Calculated properties

Formula, System, Theory, Remark, Result
cassiterite (stannic oxide), As interstitial, r²SCAN with HSE06 band edges + a hydrogenic model with r²SCAN's band mass, a lower state may be missing; the host's gap may be too narrow, (+2/+1) thermodynamic transition level above the valence band edge 2.75 eV; (+2/+1) thermodynamic transition level below the conduction band edge 0.10 eV; (+1/0) thermodynamic transition level above the valence band edge 2.83 eV; (+1/0) thermodynamic transition level below the conduction band edge 0.02 eV
the reaction cyclo[C(CH3)(O)CHCHCHCH]* → (MeCp)* + O* on Rh(111), -, RPBE//rev-vdW-DF2, -, activation energy from the adsorbed reactant 0.56 eV
otherwise unpassivated Si(001)-(2×1) with Ge in the topmost layer, "reaction GeH2* → Ge* + H2(g) (elimination from an adsorbed fragment; the group's H leaves with one of its own H atoms) bridging the two atoms of one dimer (Ge and Ge), periodic surface cell, 2.36 nm²", RPBE//r²SCAN+rVV10, not checked against measurements; the surface rearranged as it relaxed, barrier height 0.95 eV; activation energy of the reverse reaction starting from the adsorbed products 0.68 eV
formation of Ru(CH3C(O)CHC(CH2)O)(acac)* and OH* from Ru(acac)2* and O* on Ru(10-11), acac: acetylacetonate, rev-vdW-DF2, -, "r(C···H) of the scissile bond in the transition structure 1.48 Å; dTS(H-O), forming bond 1.17 Å; modulus of the imaginary harmonic frequency of the transition structure on a rigid slab 1176 cm-1; net atomic Bader charges summed over the adsorbate in the transition state -1.91 e; zero-point energy correction to the forward activation energy -0.11 eV"
one extra H2O molecule (intact or dissociated into two OH groups) in amorphous In-Ga-Zn-O (In:Ga:Zn = 1:1:4), "at a site beside a void where it rests at charge 0 as two hydroxyls, with O bonded to Zn at 2.06 Å, Zn at 2.14 Å, In at 2.20 Å, and O bonded to Zn at 2.06 Å, In at 2.20 Å", HSE06 (relaxed in HSE06), "a learned potential made the glass; not checked against measurements, and a related check on crystals missed; one site in one model", ΔE(molecule → 2 OH) -1.91 eV
gaseous Mo(NtBu)2Br2⁺, "doublet, cation of: dibromobis(tert-butylimido)molybdenum", ωB97X-D3(BJ), -, distance from the molybdenum centre to a ligand nitrogen atom 1.726 Å; distance from the molybdenum centre to a ligand bromine atom 2.368 Å; Br–Mo–Br angle 119 deg; angle between the Mo–Br and Mo–N bonds 109 deg; N–Mo–N angle 99 deg
amorphous InGaZnO_x (In/Ga/Zn molar ratio 5/1/6), "Zn atom (neighbours O at 1.94, 1.97, 2.07 and 2.42 Å; H at 1.64 Å; nearest metal Zn at 2.93 Å; 1.64 Å from the defect) at an O vacancy holding one H (charge +1; as H on metal; the missing O was bonded to 1 In and 3 Zn; nearest metals Zn at 1.8 Å, In at 2.1 Å, Zn at 2.4 Å, Zn at 2.4 Å and In at 3.6 Å)", LAK ΔSCF on r²SCAN geometries, "not checked against measurements; a learned potential made the glass; without the cell's charged background, about 0.2 eV higher per unit of positive charge", Zn 2p core-level binding energy shift relative to the Zn average in the defect-free film 0.06 eV
N(CH3)2 ligand loss from Al(N(CH3)2)(Me-amd)* to give Al(Me-amd)* and N(CH3)2* on the Al/Co termination of CoAl(110), "Me-amd: N,N'-dimethylacetamidinate", optB88-vdW//rev-vdW-DF2, this method puts whole depositions too far uphill, ΔE_rxn (species adsorbed separately) 0.38 eV